Computed values

[r²SCAN] Fe-Ni compound Fe7Ni [Im-3m]: lowest optical phonon at the zone centre (negative if imaginary) = 164.0 cm⁻¹
[GGA-PBEsol] CrC2 (chromium carbide) [P6/mmm], at the lattice parameters of CrB2: density of states within about 0.2 eV of the Fermi level = 0.637 states/eV per atom, mean Fermi velocity = 4.367 10⁵ m/s, spin polarisation near the Fermi level = 31.44 %, largest spin moment on one atom = 1.970 μB
[r2SCAN+D3(BJ)] Pt-Ag compound Pt5Ag3 [R-3m]: volume = 15.6 Å³ per atom
[WC] Li-Au-Cu compound Li2AuCu3 [P4/mmm], at the lattice parameters of Pd2AuCu3: density of states within about 0.2 eV of the Fermi level = 0.315 states/eV per atom
[r²SCAN] SrGa2Se2Te2 [Cccm]: formation energy = -1.05 eV per atom
[DFT-LDA] Mg2SnSiAs4 [I-4]: formation energy = -0.28 eV per atom
[MACE-MPA-0 (machine-learned potential)] CaPdRuSi2 (calcium palladium ruthenium silicide) [I-4m2]: lowest optical phonon at the zone centre (negative if imaginary) = 135.5 cm⁻¹
[r²SCAN] V4ZnAlC2 (vanadium zinc aluminum carbide) [P-6m2], at the lattice parameters of V4AuAlC2 (remark: doubtful: the k-mesh, or the interpolation on it, may be too coarse): electron-phonon coupling constant λ = 0.411